1. amorphous SiO2 surface with an OH density of 4.1 nm⁻², reaction O-H* + O-Co(C5H5)* → (O)2Co* + CpH (later ligand exchange; following O-H* + CoCp2 → O-Co(C5H5)* + CpH; the grafted Co is bonded to one O and one OH of the surface), periodic surface cell, 1.45 nm²: r2SCAN+rVV10 (remark: one patch of a glass that a learned potential made) R(H-C) in the transition-state geometry, new bond 1.32 Å, transition-state interatomic distance of the O–H bond broken in the reaction 1.36 Å, TS bond length r(Co–C), shortest of 5 bonds broken in the reaction 2.19 Å, length of the longest of 5 scissile Co–C bonds in the TS geometry 2.50 Å, lower bound on the imaginary vibrational wavenumber of the transition state 1132 cm-1
2. chlorine substituting for oxygen in amorphous InGaZnO4 with a low density of 4.75 g/cm³, fourfold oxygen site, bonds before substitution 1.95, 2.00 and 2.05 Å to Zn and 2.06 Å to In, εF at the CBM, ½Cl2 and ½O2 as references: r2SCAN (remark: a learned potential made the glass; not checked against measurements; one site in one model; includes a lasting rearrangement of the glass) formation energy in charge state +1 1.07 eV
3. Re(0001) with 1.0 Cl per nm² on its terrace, etch step *ReCl4 + *Cl → ReCl5(g) (the Re is an adatom, and takes Cl from the terrace), 1.05 nm² cell: rev-vdW-DF2//r2SCAN+rVV10 (remark: not checked against measurements; a structure isn't fully relaxed) ΔE_reaction (product adsorbed, most stable form found) 0.65 eV
4. NH2/NH-terminated amorphous Si3N4 (4.3 NH2/nm², 4.3 NH/nm²), butylsilane adsorbed, simulation cell cross-section 1.16 nm²: ωB97M-V//r2SCAN+rVV10 (remark: not checked against measurements; one patch of a glass that a learned potential made; the slab has a lower form) adsorption energy for molecular (undissociated) adsorption, negative if favorable -0.77 eV
5. bare GaN(10-10), neutral B atom on Ga's site, periodic surface cell, 1.32 nm²: RPBE//r2SCAN+rVV10 (remark: r2SCAN+rVV10 missed its lab check) energy change on moving the atom from the sixth layer to the top layer -1.80 eV, subsurface segregation energy from layer 6 to layer 2, negative if favored -0.59 eV, segregation energy from the sixth atomic layer to the third atomic layer, negative if favourable -0.12 eV, segregation energy from layer 6 to layer 4, negative if favorable -0.08 eV
6. sapphire (aluminum oxide), Mo atom occupying an Al lattice site, energetically preferred configuration in each charge state: r2SCAN (remark: not checked against measurements) relaxation volume in charge state 0 9.3 Å^3
7. amorphous InGaZnO_x (In/Ga/Zn molar ratio 4/2/3), Ga atom (neighbours O at 1.83, 1.89, 1.91, 1.99 and 2.17 Å; nearest metal Zn at 2.86 Å), undefected host, quenched structure no. 2: r2SCAN ΔSCF (remark: not checked against measurements; a learned potential made the glass) ΔEB(Ga 2p) with respect to the pristine-film Ga average 0.07 eV
8. amorphous InGaZnO_x (In/Ga/Zn molar ratio 3/1/2), O atom (bonded to 3 In and 1 Ga; 2.68 Å from the defect) at an O vacancy holding one H (charge +1; as H on metal; the missing O was bonded to 2 In, 1 Ga and 1 Zn; nearest metals Zn at 1.8 Å, In at 2.0 Å, In at 2.1 Å, Ga at 2.8 Å and Ga at 3.5 Å): LAK on r2SCAN geometries (remark: such values missed their lab check; a learned potential made the glass) ¹⁷O quadrupolar coupling constant C_Q 3.43 MHz
9. amorphous HfO2 surface with an OH density of 6.7 nm⁻², reaction Hf(NMe2)4 → HfC8H24N4(H)* (in which the surface's O-H bond parts, with what it took from the surface in brackets; Hf(NMe2)4 = tetrakis(dimethylamido)hafnium) at a full inhibitor layer of hexafluoroacetylacetone (enol) (bound by Hhfac + OH* → C5HO2F6* + H2O; 2.5 per nm²), simulation cell cross-section 1.19 nm²: HSE06-D3(BJ)//r2SCAN+rVV10 (remark: not checked against measurements; one patch of a glass that a learned potential made; other bonds change too) reaction energy to the adsorbed products, relative to the separated reactants -0.01 eV
10. gaseous ZrF4(thf)⁻, doublet, anion of: tetrafluoro(tetrahydrofuran)zirconium: ωB97X-D3(BJ) (remark: the ion is at best metastable) center-to-ligand d_min(Zr–F) 1.984 Å, longest Zr(center)–F(ligand) distance 2.037 Å, Zr-O internuclear distance 2.553 Å, smallest angle subtended at zirconium by two bonded fluorine atoms 93 deg, largest F–Zr–F bond angle 156 deg, smallest F–Zr–O bond angle 74 deg
11. hafnium monosilicide [Pnma, no. 62], randomly distributed Si_Hf substitutional defects, 12% of Hf sites, equivalent to 6.2 per 100 total lattice sites, no thermal vibrations, isotropic average: LDA + Kubo-Greenwood on PBEsol geometries (remark: not checked against measurements; spin-orbit coupling, which is left out, would probably raise it; many defects may have changed form on relaxing; not fully relaxed) electrical resistivity in the T → 0 limit 155 μΩ-cm, specific residual resistivity of the defects ρ0/c 25 μΩ cm per % of sites
12. bare In0.5Ga0.5P(110), reaction PH3(g) → PH2* + H* (dissociative adsorption; PH2 goes to the Ga atom and H to the P atom) at two bonded surface atoms (bare Ga and bare P), periodic surface cell, 1.36 nm²: ωB97M-V//r2SCAN+rVV10 (remark: not checked against measurements; one random arrangement of the alloy) adsorption energy before reaction (negative if bound) -0.76 eV, reaction energy from separated reactants to product -0.79 eV
13. Si-terminated TaSi2(10-12) with one Ta atom 1.2 Å below the surface replaced by Mo: r2SCAN+rVV10 on rescaled rev-vdW-DF2 geometries (remark: the same calculation in rev-vdW-DF2 missed its lab check on pure metals) ΔE_sub (Mo from Mo(s), Ta to Ta(s)) 0.17 eV, E_seg (vs. equivalent site 4.2 Å deep, negative when this site is preferred) -0.04 eV
14. bare tungsten(110), reaction [C5H7O2]* + MoF6 → F* + [C5H7O2]MoF5* at a full inhibitor layer of acetylacetone (enol) (bound by Hacac → C5H7O2* + ½ H2; 2.7 per nm²), 1.48 nm² supercell, gas pressure 10 Pa: transition-state theory on rev-vdW-DF2//r2SCAN+rVV10 (remark: not checked against measurements; each molecule is taken to wait as the bound ion; from a constrained structure, not a true saddle; its electronic state is in doubt; the adsorbed precursor is ionized, so this holds only at about one per cell; the product can fall back, so it assumes a further step that takes 1 s; with estimated vibrations) log10(r_net / s⁻¹) per site at 250 °C, competing reactions neglected -9.7, log10(r_net / s⁻¹) per site at 400 °C, competing reactions neglected -10.4, log10(r_net / s⁻¹) per site at 550 °C, competing reactions neglected -10.8
15. nitrogen substituting for oxygen in amorphous indium gallium zinc oxide (In:Ga:Zn = 4:1:1), O site, pre-defect bonds 1.85/1.87 Å to Ga and 2.13 Å to In, EF = EC, vs. ½N2 and ½O2: r2SCAN (remark: a learned potential made the glass; not checked against measurements, and a related check on crystals missed; one site in one model) formation energy in charge state +1 5.44 eV, formation energy in charge state -1 4.35 eV
16. Si4O5N2 on Si(001), Si dangling bond (backed by three Si, a model of the Pb1 centre) near the interface, 1.0 Å into the Si from interface 2, total charge 0, reaction: Si• + H2O → Si-OH + H: HISS (remark: one path at one site in one model; the bonds that change differ from those named; the released atom ends up bonded, not free; not checked against measurements) transition-state energy, ETS, with the bare neutral dangling bond and H2O in the gas phase as the energy zero 1.34 eV, energy of the final state with respect to the neutral dangling bond plus free H2O 0.78 eV